Computed values

r2SCAN gives Mg₂Sc₂Zr₆C₃N₇ (#47) a shear modulus of elasticity of 163 GPa and a Young's modulus E of 391 GPa.
r2SCAN gives Ti₃Ga₂Sn (#71) a shear modulus of elasticity of 66 GPa and a Young's modulus E of 167 GPa.
r2SCAN+rVV10 gives Ba₂Ca₆Rh (#225) a shear modulus of elasticity of 8 GPa and a Young's modulus E of 20 GPa.
r2SCAN predicts that Lu₃AlO₆ (#148) has a shear modulus of elasticity of 80 GPa and a Young's modulus E of 209 GPa.